Computed values

With r²SCAN, we obtain for KSr2PdH5 in I4/mcm, #140 a computed band gap Eg of 1.9 eV.
Calculations on the (111) surface plane of fluorite-type copper dialuminide with r²SCAN yield a surface energy of 1.4 J/m2.
With r2SCAN+rVV10, we obtain for Tl3AsS4 in Pnma a net magnetization of 0.0 μB/atom.
Calculations on SnSe, doped with 10^20.1 cm⁻³ Li, grown at 400 °C with anion share 1 and 10^−2.5 bar of hydrogen, annealed at 275 °C with VASP (PBEsol with hybrid band edges) (remark: in holes, at the solubility limit) yield a common logarithm of the doping limit per cubic centimetre of 19.45.
With r2SCAN+rVV10, we obtain for Ra3ScPo2S3 in Fmm2, #42 a V/N of 36 Å^3/atom.
With r²SCAN, we obtain for Ba2IrGa in P-3m1, #164 a density of 7.02 g cm⁻³, a cohesive energy (E_coh) of 3.99 eV/atom and a DOS(EF) of 0.635 per eV per atom.
Calculations on KSc2F7 in Cmmm, #65 with r²SCAN yield a formation enthalpy of -4.1 eV/atom.
Calculations on Zn2GaSe3Br in Pm, #6 with r2SCAN+rVV10 yield a computed band gap Eg of 1.8 eV.
Calculations on the (10-12) surface plane of AcPdP in P63/mmc, #194 with r²SCAN yield a surface energy of 1.0 J/m2.
With r²SCAN, we obtain for NbSBr in I-4m2, #119 a V/N of 23 Å^3/atom.
With GGA-PBE, we obtain for Ba2PtAu in Fm-3m, #225 (spin-paired calculation) a V/N of 30 Å^3/atom.
Calculations on CaPd2Sb in Fm-3m, #225 with r²SCAN yield a V/N of 19 Å^3/atom.